Compound; Space group; Method; Result
Ag3RhCl8; C222; r2SCAN+rVV10; maximum sphere-projected spin moment 0.33 μ_B
HfW2Mn9; R-3m; DFT-r2SCAN; maximum sphere-projected spin moment 3.02 μ_B
BaMnSi; Cmcm; r2SCAN+rVV10; maximum sphere-projected spin moment 3.65 μ_B
AmCoFrS₃; Cmcm; r2SCAN+rVV10; "maximum sphere-projected spin moment 5.75 μ_B; ΔE (lowest non-altermagnetic order minus lowest altermagnetic order) -54 meV per magnetic atom"
FeZr4Se8; C2/m; DFT-r2SCAN; maximum sphere-projected spin moment 3.11 μ_B
AgNpO₅Se; P2₁/c; r2SCAN+U; "maximum sphere-projected spin moment 1.61 μ_B; ΔE (lowest non-altermagnetic order minus lowest altermagnetic order) -0.1 meV per magnetic atom"
Fe2O(CO3)2; C2/c; r2SCAN+U+rVV10; "maximum sphere-projected spin moment 3.68 μ_B; ΔE (lowest non-altermagnetic order minus lowest altermagnetic order) -5.2 meV per magnetic atom"
CaRuO4; P-1; DFT-r2SCAN; maximum sphere-projected spin moment 0.80 μ_B